Computed values

InAlP2:Cd (P-4m2, [Cd] = 3.4×10²⁰ cm⁻³, 3.12% of Al sites), ordered alloy, neutral dopants in a periodic supercell, undoped r2SCAN lattice parameters, without SOC by DFT-r2SCAN (remark: the same calculation in HSE06 missed its lab check) => computed bandgap shift of the undoped host with the same number of holes and a uniform compensating background 0.014 eV, m*h,opt of the undoped host at matched carrier density with jellium compensation 0.590 m_0, unscreened plasma energy Ep of the host crystal with the same hole density compensated by jellium instead of dopant ions 0.892 eV
bare, unpassivated (101) surface of the anatase polymorph of TiO2, Ti atom (in C9H21O3Ti; bonded to 3 O, and to 2 O of the surface) of the adsorbed product of the step Ti(OiPr)4 → Ti(OiPr)3* + OiPr*, at a coverage of 0.86/nm² by r2SCAN on r2SCAN+rVV10 geometries (remark: the product may have lower forms) => Bader atomic charge q(Ti) in the electronic ground state 2.26 e, Bader charge of Ti with the core hole (hole charge included) 2.04 e, ΔN_Bader of the adsorbate (core-hole state minus ground state, overestimates charge transfer) 0.48
Cu (Fm-3m), pair of substitutional Al and Mo atoms on the Cu sublattice, 108-site supercell, pair separation 4.42 Å, lattice-site separation 4.37 Å, 2 common host neighbors by RPBE on rescaled r2SCAN geometries (remark: the same calculation in r2SCAN missed its lab check on indium's pairs in Cu and Ag) => binding energy Eb (positive values indicate an attractive interaction) 0.065 eV
Al3O3N in the amorphous state, one Ne atom by r2SCAN on r2SCAN+rVV10 geometries (remark: not checked against measurements; a learned potential made the glass) => E(host + gas) − E(host) − E(free gas) at the most stable site (median of 5 cells) 0.75 eV